According to HSE06, a (010) film of HgGa2Se2 (about 9 Å thick ({11-20} on the underlying hexagonal axes), with S for the outermost Se) has an electron affinity of 3.90 eV.

At the r2SCAN+SOC level, a Br atom occupying a Se lattice site (Br(Se)) in HfCu2S2Se [P-1, triclinic] (1 of 4 replaced) shows a calculated largest eigenvalue gap in the neighborhood of the Fermi level of 1.125 eV and a calculated energy gap between occupied and unoccupied states of 0.000 eV.

According to PBEsol, the (010) surface of UTi2O6 [C2/m] (5.6 Å film) has a surface energy σ of 0.99 J m-2.

According to HSE06, NiRh7Pd2 [C2] (remark: doubtful: the cell isn't fully relaxed) has a calculated band gap of 0.00 eV.

At the PBEsol level, K2ScRuO6 (potassium scandium ruthenium oxide) [Fm-3m, cubic] shows an average DOS within approximately ±0.4 eV of the Fermi level of 0.390 states/eV per atom.

At the r2SCAN level, a (100)-oriented surface of BeZn3S4 (beryllium zinc sulfide) [I-42m, tetragonal] (10.5-Å-thick slab) shows a surface energy σ of 1.46 J m-2.

According to HSE06, a Re atom occupying a W lattice site (Re(W)) in scheelite-type barium tungstate (1 of 4 replaced) has a calculated largest eigenvalue gap in the neighborhood of the Fermi level of 3.043 eV, a calculated energy gap between occupied and unoccupied states of 2.017 eV, a total spin magnetic moment of the cell of 1 μ_B and a largest local magnetic moment (spin contribution) of 0.702 μ_B.

At the MACE-MPA-0 (machine-learned potential) level, Ni2AgCuAl6 intermetallic [P3m1, trigonal] shows a heat of formation of -0.33 eV per atom.

According to PBEsol, a neutral La vacancy (V(La)) (site 5 of 5) in La12In3Al intermetallic [P4/mmm, tetragonal] (32-atom simulation cell) has an average DOS within approximately ±0.4 eV of the Fermi level of 1.237 states/eV per atom.

At the PBEsol level, the (10-10) surface of Ti3AgTe6 [R-3] (7.6 Å film) shows a calculated band gap of 0.00 eV.

At the PBEsol level, the (100) surface of CaTi2WO8 [C2/m] (7.0 Å film) shows a surface energy σ of 0.36 J m-2.

According to r2SCAN, a (100)-oriented surface of CdHg2Zn2Se5 (cadmium mercury zinc selenide) [Imm2, orthorhombic] (8.3-Å-thick slab) has a calculated band gap of 1.19 eV.